Computed values

a (001) superlattice of perovskite CaTiO3 and CaZrO3, 1 and 1 cation planes in turn, stress-free, space group P21, pseudocubic axes a ≤ b
functional: PBEsol on r²SCAN+rVV10 geometries
remark: not checked against measurements
mean Born dynamical charge of calcium in the a direction: 2.39 e
average Ca Born charge Z* parallel to b: 2.46 e
mean calcium Born dynamical charge along c: 2.43 e
mean Born dynamical charge of titanium in the a direction: 6.10 e
average Ti Born charge Z* parallel to b: 6.04 e
mean titanium Born dynamical charge along c: 5.94 e

initially unpassivated niobium (110) surface with oxygen adsorbed to an areal density of 4.3 atoms/nm², reaction 1/2 O2(g) → O(surface), 0.92 nm² cell
functional: rev-vdW-DF2//r²SCAN+rVV10
remark: r2SCAN+rVV10 missed its lab check
average reaction energy from zero to this coverage: -4.97 eV
mean reaction energy between 3.3 nm⁻² and this coverage: -4.95 eV

transition state for the gas-phase ligand-exchange reaction SiHCl3 + SnCl4 → SiCl4 + SnHCl3, singlet path
functional: ωB97X-D3(BJ)
absolute frequency of the imaginary mode: 102 cm^-1
length of the additional Si-Sn bond between the two reactants: 3.19 Å
Si-Sn MBO (additional reactant–reactant bond): 0.14
Hirshfeld partial charge summed over the first reactant's atoms: -0.10 e

amorphous indium gallium oxide with an atomic In:Ga ratio of 1:1, O atom (neighbours In at 2.04 Å (which has 5 O), In at 2.05 Å (6 O), In at 2.16 Å (5 O)), defect-free, quenched sample 6, 1 eV broadening, energy scale calibrated to ZnO's measured peak
functional: r²SCAN with a full core hole
remark: not checked against measurements; a learned potential made the glass
X-ray absorption cross-section σ at O K-edge peak 1 of 5: 1.14 Mb
O K-edge absorption cross section at the 2nd of 5 peaks: 0.70 Mb
σ_peak (O K-edge XAS, peak 3 of 5): 0.52 Mb
O K-edge XAS peak cross-section (peak 4 of 5): 0.59 Mb
O K-edge XAS peak cross-section (peak 5 of 5): 0.49 Mb

pristine Cu2O(111), surface Cu atom (bonded to O; 1.1 Å below the adsorbate-free surface's top heavy atom; one of 2 alike) beside reacted NF3 (split into NO (with O from the slab, with no bond to the surface) and 3 × F (on Cu)), coverage 0.81 per nm²
functional: HSE06 ΔSCF on r²SCAN+rVV10 geometries
remark: its lab check passed, but had no case like this; another termination may be more stable; the surface is metastable, as it has a lower form; includes a rearrangement of the slab; its calibration, in a metal, may not carry over; other products may be lower; less sure, as electrons probably drifted into a level that the hole pulls down; less sure for a transition metal in a compound
EB(Cu 2p3/2) (adsorbate-free surface E_vac = 0, calibrated to one experimental line): 937.44 eV

gas-phase formation of Rh(CH3)(CO)2 and Ga(CH3)2Cl from RhCl(CO)2 and Ga(CH3)3 via ligand exchange
functional: ωB97X-D3(BJ)
distance between the Rh and Cl atoms of the reacting bond in the first reactant: 2.24 Å
MBO(Rh–Cl) for the reacting bond in the first reactant: 0.84
Rh Hirshfeld charge (first reactant): 0.27 e
r(Ga-C) for the reacting bond of reactant 2: 1.97 Å
Mayer bond index for the Ga-C bond that reacts in the second reactant: 1.03
q_Hirshfeld(Ga) in reactant 2: 0.52 e

fivefold-coordinated site on GaF3(01-12), ligand transfer F* + AlH(CH3)2 → H* + AlF(CH3)2, which hands H to a top Ga atom (originally bonded to 5 F), 2.01 nm² cell
functional: r²SCAN+rVV10
equilibrium length of the newly formed H-Ga bond in the optimized product structure: 1.60 Å

a-La2Si2O7, reaction La-O + CH3OH → La-OCH3 + H-O of one molecule with one La-O bond, at one 2.16 Å bond picked for a low transition state and for a low product, with the attacked La bonded to 6 O, and the leaving O to 3 La at angles of 127° and 138° to the bond
functional: rev-vdW-DF2 on r²SCAN+rVV10 geometries
remark: not checked against measurements; a learned potential made the glass; other bonds change too; the search is unsure in glasses with a metal; the starting state may be no true minimum
energy of the unreacted molecule adjacent to the bond vs. the isolated molecule and guest-free glass: -0.88 eV

gaseous Cr(acac)3, name: tris(acetylacetonato)chromium
functional: PBE0-D3(BJ)//ωB97X-D3(BJ)
remark: not checked against measurements; a ground state's spin is unsure; this method's vertical and adiabatic electronic energies are in an impossible order, so at least one is poor
adiabatic electron affinity (AEA): 0.29 eV

the aqueous cleavage of the Si-N bond of Si(OH)-NH at a corner of the cage Si4(NH)6, whose other corners bear H (a cluster model of silicon nitride) by HF, 3 further explicit waters, etchant at 1 mol/L, an alternative to the lowest path found, associative path
functional: r²SCAN-D4/SMD//B3LYP-D4
remark: this method missed its lab check; ωB97M-V's Si-N barriers are far below those from measured etch rates
Gibbs free energy barrier at 25 °C (largest rise from the reactants or any preceding minimum): 27.2 kJ/mol

anatase TiO2 (space group I41/amd), F on O's site next to Y on Ti's site, charge +1, spin 1/2, about C2v symmetry, nucleus: Y with 5 O at 2.14 to 2.33 Å and 1 F at 2.22 Å, part of the defect, 2.33 Å from the atom with the most spin
functional: r²SCAN on HSE06 geometries
remark: a lower, rearranged state exists
net spin within the atom's Voronoi cell: -0.002 electrons

non-crystalline In–Ga–Zn oxide with [In]:[Ga]:[Zn] = 3:1:1, In atom (neighbours O at 2.10, 2.11, 2.12, 2.22 and 2.26 Å; nearest metal Zn at 3.04 Å), defect-free, quenched sample 7
functional: r2SCAN
remark: not checked against measurements; a learned potential made the glass
initial-state In 1s core-level binding energy shift relative to the In average in the defect-free film: 0.38 eV

initially bare Co(0001), after adsorbing 14.3 Cl per nm², reaction Cl(g) → Cl(surface), 0.63 nm² cell
functional: rev-vdW-DF2//r²SCAN+rVV10
remark: r2SCAN+rVV10 missed its lab check; a rebuilt layer, which a real surface needn't reach
average reaction energy from zero to this coverage: -2.93 eV

6-atom Nb nanocluster on adsorbate-free beta-Si3N4(0001), lowest heaped or upright form
functional: r²SCAN+rVV10
remark: an atom lies within the surface; the surface is metastable, as it has a lower form
minimum Nb-Nb interatomic distance in the cluster: 2.47 Å
shortest distance to a surface N atom: 2.06 Å
total Bader charge of the cluster: 4.81 e
net Hirshfeld spin moment of the cluster: 1.5 μ_B
adhesion energy relative to the free cluster frozen in its supported geometry (positive = bound): 22.33 eV

breaking of the Ga-As bond in a cluster model of GaAs, Ga(OH)2(H2O)-AsH2, on reaction with HF in the aqueous phase, 4 further explicit waters, etchant at 1 mol/L, a path on which the metal first binds the new group
functional: B3LYP-D4/C-PCM
remark: this method missed its lab check; the metal has fewer neighbors than in many solids, so may react far more easily than its film; the metal may hold too few waters; ωB97M-V's barriers on metals are below measured ones
rise in G at 25 °C evaluated between the same two points as the ωB97M-V barrier: 71.5 kJ/mol

zinc-blende SiGe (space group F-43m), Ga on Si's site next to a vacancy of Ge, an ordered alloy, net spin 0 μB at charge +1 and 1 μB at charge 0
functional: DD-r²SCAN + one-dimensional multiphonon theory with HSE06 coupling
remark: the same atoms are lower as another defect; the carrier changes its orbital on the way; such values missed their lab check badly, and real capture can be far faster
direct MPE hole capture cross section at 300 K (initial charge 0): 1.8e-14 cm²

F-for-O substitution in amorphous Ga-Zn oxide with 5 Ga to every 1 Zn
functional: DD-PBE0
remark: a learned potential made the glass; not checked against measurements; a lower hop is often missed; one hop doesn't show how mobile it is
site-to-site σ of the lowest single-hop barrier, F moving in charge state +1: 0.60 eV

cluster of 2 Ti atoms on a MoTe2 monolayer, lowest form found, unreacted with the surface
functional: r²SCAN+rVV10
remark: this method missed its lab check; its magnetic state differs between methods
binding energy per atom relative to isolated adatoms (positive = bound): 0.39 eV
detachment energy of one atom to an isolated adatom: 0.78 eV
formation energy per metal atom (reference: bulk metal): 2.67 eV
binding energy per atom relative to free atoms (positive = bound): 2.21 eV

clean m-HfO2(001), surface Hf atom (bonded to 4 O and 2 H; 0.8 Å below the adsorbate-free surface's top heavy atom) beside reacted Si2H6 (split into H5Si2 (on Hf and O) and H (on Hf)), coverage 0.95 per nm²
functional: HSE06 ΔSCF on r²SCAN+rVV10 geometries
remark: its lab check passed, but had no case like this; the surface is metastable, as it has a lower form; other products may be lower; less sure for a transition metal in a compound
hafnium 4f7/2 core-electron binding energy shift (ΔCEBE) from the same level in the substrate: -0.17 eV

clean C54 TiSi2(001) surface, surface Ti atom (bonded to 8 Si, and to F of the adsorbate; level with the adsorbate-free surface's top heavy atom) beside intact adsorbed SiF2, coverage 0.64 per nm²
functional: RPBE ΔSCF on r²SCAN+rVV10 geometries
remark: its lab check passed, but had no case like this; the thin slab distorts; the surface is metastable, as it has a lower form; a bond of the surface opens
titanium 2p3/2 core-electron binding energy shift (ΔCEBE) from the same level in the substrate: 0.63 eV

elementary step HCOOH* → HCOO* + H* on EtCp-covered Ru(10-15) (1.8 EtCp nm⁻²), 1.69 nm² cell
functional: rev-vdW-DF2
remark: this method missed its lab check on clean surfaces' barriers; any barrier to entering the layer is left out
transition-state energy referenced to the vapor-phase reactant: -0.85 eV

bare α-quartz SiO2(0001), closed by siloxane bridges, reaction H2 → H* + H* (dissociative adsorption), 1.44 nm² cell
functional: r²SCAN+rVV10
remark: one edge is a state of the slab's back
top of the slab's occupied states referenced to vacuum before the step: -8.78 eV
position of the initial slab's lowest empty electronic state relative to E_vac: -2.26 eV

a perfect crystal of bcc Mo, pulled normal to (431) at 0 K with the lateral lattice held and no shear, in its smallest cell, which allows no slip, tension positive
functional: PBEsol
stress along the loading direction at 0% strain: -0.2 GPa
stress along the loading direction at 3% strain: 11.8 GPa
stress along the loading direction at 6% strain: 21.2 GPa
stress along the loading direction at 9% strain: 28.5 GPa
stress along the loading direction at 12% strain: 34.3 GPa
stress along the loading direction at 15% strain: 38.3 GPa

Mo(CH3C(CH2)(CH3)N)((CH3)3CN) adsorbed on Mo/Si-terminated tetragonal MoSi2(110)
functional: rev-vdW-DF2
minimum adsorbate–surface Mo–Si distance: 2.37 Å
minimum Mo-Mo bond length between adsorbate and surface: 2.80 Å
minimum adsorbate–surface C–Si distance: 1.95 Å
minimum adsorbate–surface N–Mo distance: 2.01 Å
maximum C-C bond length within the adsorbate: 1.56 Å
r_max(Mo–N), adsorbate-internal bonds: 2.00 Å

substitutional N on an O site near the amorphous HfO2/amorphous InGaZn4O7 interface, 2.9 Å into the amorphous InGaZn4O7 from interface 2, at a site bonded to 1 Ga + 3 Zn
functional: HSE06
remark: one site in one model; includes a wider rearrangement of the stack; not converged with the cell's size; its depth differs with its charge; this method missed its lab check; includes rebonding
vertical charge transition level above the VBM of amorphous InGaZn4O7 (charge +5 → +4): 2.76 eV
Franck-Condon shift in the final state of the +5 → +4 charge transition: 1.72 eV
offset ΔQ of the potential energy minima in the configuration coordinate diagram, +5/+4: 13.7 amu^½ Å

the reactant complex of the gas-phase protolysis IrCl(CO)3 + (CH3)3CNH2 → Ir((CH3)3CNH)(CO)3 + HCl, singlet
functional: ωB97X-D3(BJ)
scissile Ir–Cl bond distance: 2.39 Å
Mayer bond order for the iridium–chlorine bond that undergoes cleavage in the reaction: 0.68
scissile H–N bond distance: 1.02 Å
Mayer bond order for the hydrogen–nitrogen bond that undergoes cleavage in the reaction: 0.96
d(Ir–N) for the bond formed by the reaction: 2.35 Å
Mayer bond index of the Ir-N bond that the reaction creates: 0.18

a single Cl adatom on Rh(111)
functional: PBEsol
remark: not checked against measurements
energy of adsorption from the free atom (negative for stable adsorption): -3.875 eV

amorphous Ga2O3, Ga atom (bonded to 5 O; 3.08 Å from the defect) at interstitial H (charge -1; as H on metal; nearest metals Ga at 1.6 Å, Ga at 2.3 Å, Ga at 3.0 Å, Ga at 3.1 Å and Ga at 3.2 Å)
functional: LAK on r²SCAN geometries
remark: such values missed their lab check; a learned potential made the glass; usually not the lowest form at this charge
⁷¹Ga quadrupole coupling constant (C_Q): 18.5 MHz

amorphous In-Ga-Zn oxide (In:Ga:Zn = 2:1:2), H atom (neighbours Ga at 1.71 Å (which has 4 O), Ga at 1.87 Å (4 O); nearest O at 2.45 and 2.65 Å) at an O vacancy holding one H (charge -1; as H on metal; the missing O was bonded to 2 In and 1 Ga; nearest metals Ga at 1.6 Å, In at 1.6 Å, In at 2.8 Å, Ga at 3.2 Å and Zn at 3.5 Å)
functional: LAK on r²SCAN geometries
remark: such values missed their lab check, which had only other elements; a learned potential made the glass; it may ionize in a larger cell; metals trap two of the electrons, and in HSE06 such forms are almost never as stable as charge +1
C_Q(²H): 0.071 MHz
electric field gradient asymmetry parameter: 0.09

ordered Mg0.125Zn0.875Se (space group F-43m, #216), point defect Re_{Zn}, an ordered alloy, on the 4b site with 4 Se neighbours at a mean 2.47 Å
functional: DD-RSH-CAM
ZPL position for electron capture by a center of charge +2: 2.43 eV
relaxation energy E_rel (electron capture, initial charge +2): 0.24 eV
mean energy of the phonons coupled to electron capture by a center of charge +2: 24 meV
S (Huang–Rhys, lower bound) for e⁻ capture at q = +2: 9.8
classical ΔEb for nonradiative electron capture at charge +2: 5.07 eV
vertical emission energy for radiative electron capture by the +2 state: 2.19 eV

amorphous InGaZnO4 with 6.9 OH per nm², C atom (bonded to 2 H, N and C; one of 4 alike) of intact adsorbed Hf(NEtMe)4, coverage 0.43 per nm²
functional: r²SCAN ΔSCF on r²SCAN+rVV10 geometries
remark: its lab check passed, but had no case like this; one small patch, and a learned potential made the glass; the surface is metastable, as it has a lower form; at best metastable, as a reacted form is lower
EB(C 1s) (adsorbate-free surface E_vac = 0, calibrated to one experimental line): 290.24 eV

uncovered (111) face of iridium, gain peak (mostly the scissor of CH2 bonded to C and Ir) in the infrared difference spectrum (after less before, reacting groups only, field normal to the surface, 20 cm-1 line width) of the step ZnEt* → Zn* + Et* (earlier: ZnEt2 dissociates at its bond to Et), 1.0 nm² cell
functional: r²SCAN+rVV10
remark: such values missed their lab check in r2SCAN+rVV10; noisy force constants; the product may have lower forms
harmonic frequency ω: 1417 cm^-1